First-principles data

amorphous SiO2 with 4.1 OH per nm², band of the bend of CH bonded to two C and Hf (the 2nd highest in wavenumber of 6 such; one mode per cell) at the reacting site before the step O-H* + (O)2Hf(C5H5)(NMe2)* → (O)3Hf(C5H5)* + HNMe2 (earlier: HfCp(NMe2)3 binds at O-H and loses NMe2 as HNMe2, then the grafted group loses NMe2 as HNMe2 to another O-H), 1.5 nm² cell
functional: PBEsol
remark: such values missed their lab check in r2SCAN+rVV10; one small patch, and a learned potential made the glass
vibrational frequency in the harmonic approximation: 1228 cm⁻¹

HfO$_{2}$ (Pca2$_{1}$, orthorhombic), Al$_\text{Hf}$–H$_\text{i}$ complex, charge 0, C1 symmetry, local vibrational mode: the 2nd highest of 2, a bend or wag of H across its bond to O
functional: PBEsol at r2SCAN's lattice
vibrational frequency in the harmonic approximation: 1109 cm⁻¹

pristine Mo(110) slab, band of the rock of CH3 bonded to N (mixed with the antisymmetric N-C stretch of CH3 bonded to N; the 4th highest in wavenumber of 4 such; one mode per cell) at the reacting site after the step SiMe3(NMe2) → SiMe3* + NMe2*, cell area 1.1 nm²
functional: r2SCAN+rVV10
remark: such values missed their lab check in r2SCAN+rVV10; the product may have lower forms
vibrational frequency in the harmonic approximation: 1024 cm⁻¹
harmonic frequency ω of the deuterated analog (D for H): 796 cm⁻¹

clean Si(111)-2×2 with adatoms, band of the symmetric Ge-H stretch of GeH3 bonded to Si (2 modes per cell) at the reacting site after the step Ge2H6(g) → GeH3* + GeH3* (at an adatom and the nearest rest atom (bare Si and bare Si)), 1.5 nm² cell
functional: PBEsol
remark: the product may have lower forms
harmonic vibrational frequency (intensity-weighted average): 2057 cm⁻¹

β-Si3N4(0001) with 6.0 NH2 and 6.0 NH per nm², gain peak (mostly the C-C stretch of CH bonded to two C and Ru) in the infrared difference spectrum (after less before, reacting groups only, field normal to the surface, 20 cm-1 line width) of the step N-H* + RuCp2 → N-Ru(C5H5)* + CpH, 1.5 nm² cell
functional: r2SCAN+rVV10
remark: such values missed their lab check in r2SCAN+rVV10; the product may have lower forms
vibrational frequency in the harmonic approximation: 1117 cm⁻¹

α-Al2O3 (R-3c), La on Al's site next to Si on Al's site, charge -1, C1 symmetry, further mode above the host's phonon bands: the only one, largest on an O with 3 Al as neighbours
functional: r²SCAN
vibrational frequency in the harmonic approximation: 945 cm⁻¹

pristine Ru(0001) slab, band of the skeletal bend at W bonded to five F and three Ru (mixed with the Ru-F stretch of F bonded to Ru and W; the lower in wavenumber of 2 such; one mode per cell) at the reacting site before the step WF5* → WF4* + F* (earlier: WF6 dissociates at its bond to F), cell area 1.0 nm²
functional: PBEsol
remark: such values missed their lab check in r2SCAN+rVV10
vibrational frequency in the harmonic approximation: 319 cm⁻¹

zinc-blende AlAs (F-43m), C on As's site next to interstitial H, charge -2, C2v symmetry, local vibrational mode: the 10th highest of 14, mostly of atoms other than the defect's H and C, in a phonon gap
functional: r²SCAN
remark: its lab check passed, but had no case like this
vibrational frequency in the harmonic approximation: 295 cm⁻¹

cubic Y$_{2}$O$_{3}$, O$_\text{i}$ center, charge +2, C1 symmetry, local vibrational mode: the highest of 2
functional: r²SCAN
remark: its lab check passed, but had no case like this
vibrational frequency in the harmonic approximation: 868 cm⁻¹
harmonic wavenumber after ¹⁶O → ¹⁸O isotopic substitution of the defect's oxygen: 842 cm⁻¹

wurtzite AlN (P63mc), B on Al's site next to Si on Al's site, charge -1, C1 symmetry, local vibrational mode: the highest of 4, mainly a stretch of N-Si
functional: r²SCAN
vibrational frequency in the harmonic approximation: 973 cm⁻¹
harmonic LVM frequency ω with ³⁰Si instead of ²⁸Si as the defect Si atom: 966 cm⁻¹
mode wavenumber in the harmonic approximation (one N 1.69 Å from the defect's Si labelled as ¹⁵N rather than ¹⁴N): 951 cm⁻¹

GaN, Be$_\text{Ga}$–F$_\text{i}$ complex, charge 0, C1 symmetry, local vibrational mode: the 3rd highest of 5, in a phonon gap
functional: HSE06 at r2SCAN's lattice
remark: its lab check passed, but had no case like this
vibrational frequency in the harmonic approximation: 475 cm⁻¹

hexagonal La$_{2}$O$_{3}$ (P$\bar{3}$m1, trigonal), Al$_\text{La}$–Al$_\text{La}$ complex, charge 0, Ci but nearly C2h symmetry, local vibrational mode: the 2nd highest of 7
functional: r²SCAN
remark: its lab check passed, but had no case like this
vibrational frequency in the harmonic approximation: 728 cm⁻¹

amorphous InGaZnO4 with 6.9 OH per nm², band of the symmetric Si-H stretch of SiH2 bonded to two O (one mode per cell) at the reacting site after the step O-SiH3* + H2O → O-SiH2(OH)* + H2 (earlier: SiH3(NiPr2) binds at O-H and loses NiPr2 as HNiPr2), 1.2 nm² cell
functional: r2SCAN+rVV10
remark: such values missed their lab check in r2SCAN+rVV10; one small patch, and a learned potential made the glass; the product may have lower forms
vibrational frequency in the harmonic approximation: 2157 cm⁻¹
band position with Morse anharmonic correction: 2078 cm⁻¹
harmonic frequency ω of the deuterated analog (D for H): 1547 cm⁻¹

ordered Hf$_{0.5}$Zr$_{0.5}$O$_{2}$ (Pc, monoclinic), C$_\text{O}$–C$_\text{O}$ complex, polar orthorhombic phase, Hf and Zr in alternate (001) planes, charge +4, at a 4-fold site of O, C1 symmetry, local vibrational mode: the highest of 4, shared by the defect's C and C
functional: HSE06 at r2SCAN's lattice
remark: its lab check passed, but had no case like this; the structure may be metastable in r2SCAN
vibrational frequency in the harmonic approximation: 1529 cm⁻¹

4H-SiC (P6$_{3}$mc, hexagonal), Sc$_\text{Si}$–O$_\text{i}$ complex, 4H polytype, charge -1, Cs symmetry, local vibrational mode: the 2nd highest of 3, mostly of atoms other than the defect's O
functional: HSE06 at r2SCAN's lattice
remark: may lie within the host's longitudinal optical band
vibrational frequency in the harmonic approximation: 1012 cm⁻¹

MgO, B$_\text{Mg}$–B$_\text{Mg}$ complex, charge +2, Ci symmetry, local vibrational mode: the highest of 8, shared by the defect's B and B
functional: RPBE at r2SCAN's lattice
remark: its lab check passed, but had no case like this
vibrational frequency in the harmonic approximation: 1192 cm⁻¹